DFT results

When La on Hf's site next to Ti on Hf's site in HfSiO4 (I41/amd) (charge -1) is calculated with r2SCAN, the net Bader charge of one oxygen atom located 1.3 Å from the centre of the defect is -1.44 e, the net Bader charge of one oxygen atom located 1.4 Å from the centre of the defect is -1.43 e, the avg. Bader charge (2 O sites, 2.6 Å from defect center) is -1.44 e, the avg. Bader charge (2 O sites, 2.9 Å from defect center) is -1.49 e, the net Bader charge of one oxygen atom located 3.2 Å from the centre of the defect is -1.50 e and the avg. Bader charge (2 O sites, 3.3 Å from defect center) is -1.45 e.